First-principles data

Task: estimate the HSE06 result for rhombohedral ordered In₀.₇₅Al₀.₂₅N [R3m, #160].
Answer: mean atomic volume 14.2 Å3/atom

Q: What does r²SCAN give for monoclinic Ti₄RuIrSi₄ (titanium ruthenium iridium silicide) [C2/m, #12]?
A: The mean atomic volume is 14.7 Å3/atom.